DFT (PBE) run on KFeSSe (Cc), +1.2% biaxial strain in the (001) plane (remark: not the ground state) finished: largest Se–ligand distance in the first coordination shell = 2.343 Å, relative change in the (001) interplanar spacing = -0.450 %
DFT (PBE) run on ordered AlSe0.5S0.5 (Pmn2_1), [100] axis strained uniaxially by -0.8% finished: largest Se–ligand distance in the first coordination shell = 2.466 Å, mean transverse normal strain = 0.167 %
PBE+D3(BJ) run on ReSSe (P-1), under biaxial strain of -1% in the (001) plane finished: largest Se–ligand distance in the first coordination shell = 2.607 Å, relative change in the (001) interplanar spacing = 1.084 %
DFT (PBEsol) run on SnTiO2Se (Pmm2), pressure: 5 GPa finished: largest Se–ligand distance in the first coordination shell = 2.788 Å, volume change = -10.55 %
DFT (r2SCAN) run on In6Se7 (P2_1/m), [010] axis strained uniaxially by +0.8% finished: largest Se–ligand distance in the first coordination shell = 3.154 Å, mean transverse normal strain = -0.251 %
PBE+D3(BJ) run on alpha-Bi2SeO5 (Aem2), +1.6% biaxial strain in the (001) plane finished: largest Se–ligand distance in the first coordination shell = 1.750 Å, relative change in the (001) interplanar spacing = -0.823 %
DFT (PBEsol) run on ordered Mg0.5Cd0.5Te0.75Se0.25 (C2), under biaxial strain of -1.5% in the (001) plane finished: largest Se–ligand distance in the first coordination shell = 2.659 Å, relative change in the (001) interplanar spacing = 1.784 %
DFT-LDA run on FeCr2Se4 (C2/m), under biaxial strain of +1.5% in the (010) plane finished: largest Se–ligand distance in the first coordination shell = 2.573 Å, relative change in the (010) interplanar spacing = -1.429 %
DFT-LDA run on CdZn5S3Se3 (Cm), under biaxial strain of +1.5% in the (100) plane finished: largest Se–ligand distance in the first coordination shell = 2.569 Å, relative change in the (100) interplanar spacing = -1.022 %
r2SCAN+D3(BJ) run on Mo2Se3Te (Imm2), -3% biaxial strain in the (010) plane finished: largest Se–ligand distance in the first coordination shell = 2.519 Å, relative change in the (010) interplanar spacing = 1.542 %
rev-vdW-DF2 run on CuFeSeTe (Pmm2), under biaxial strain of +1.6% in the (001) plane finished: largest Se–ligand distance in the first coordination shell = 2.431 Å, relative change in the (001) interplanar spacing = -1.436 %
DFT (r2SCAN) run on Pb2SnSeTe2 (Cm), under biaxial strain of -0.75% in the (100) plane finished: largest Se–ligand distance in the first coordination shell = 3.372 Å, relative change in the (100) interplanar spacing = 0.672 %
DFT (PBE) run on SnSe, two-dimensional (2D) nanosheet (remark: doubtful) finished: largest Se–ligand distance in the first coordination shell = 3.257 Å
PBE+D3(BJ) run on SeO2 (Pmc2_1) finished: largest Se–ligand distance in the first coordination shell = 1.836 Å
PBE+D3(BJ) run on ordered W0.75Mo0.25Te0.25Se1.75 (Pm), under biaxial strain of +1.5% in the (001) plane finished: largest Se–ligand distance in the first coordination shell = 2.683 Å, relative change in the (001) interplanar spacing = -1.465 %
rev-vdW-DF2 run on FeSe (Cmme), +2.4% biaxial strain in the (001) plane finished: largest Se–ligand distance in the first coordination shell = 2.338 Å, relative change in the (001) interplanar spacing = -2.244 %
DFT (PBE) run on KCu2VSe4 (Ama2), under biaxial strain of -1% in the (100) plane finished: largest Se–ligand distance in the first coordination shell = 2.424 Å, relative change in the (100) interplanar spacing = 0.748 %
DFT (PBE) run on Ge3SSeTe (P3m1), -2.25% biaxial strain in the (11-20) plane, other dimensions held (remark: doubtful) finished: largest Se–ligand distance in the first coordination shell = 3.046 Å
r2SCAN+D3(BJ) run on ordered MoS0.75SeTe0.25 (Cm), [010] axis strained uniaxially by -0.8% finished: largest Se–ligand distance in the first coordination shell = 2.534 Å, mean transverse normal strain = 0.155 %
DFT (PBE) run on ordered HgSe0.25Te0.75 (P-43m), [111] axis strained uniaxially by -2.4% (remark: doubtful) finished: largest Se–ligand distance in the first coordination shell = 2.770 Å
DFT (PBEsol) run on ordered Sn0.5Si0.25Ge0.25Se2 (P-1), pressure: 4 GPa finished: largest Se–ligand distance in the first coordination shell = 2.913 Å, volume change = -8.114 %
PBE+D3(BJ) run on ordered Mo0.75W0.25Se2 (Pmm2), under biaxial strain of -0.75% in the (010) plane finished: largest Se–ligand distance in the first coordination shell = 2.528 Å, relative change in the (010) interplanar spacing = 0.310 %
r2SCAN+D3(BJ) run on ordered WS1.25Se0.75 (Pm), under biaxial strain of +2% in the (001) plane finished: largest Se–ligand distance in the first coordination shell = 2.545 Å, relative change in the (001) interplanar spacing = -0.775 %
DFT (PBEsol) run on Cd2Hg2SeSTe2 (Pmm2), -0.75% biaxial strain in the (010) plane finished: largest Se–ligand distance in the first coordination shell = 2.697 Å, relative change in the (010) interplanar spacing = 0.740 %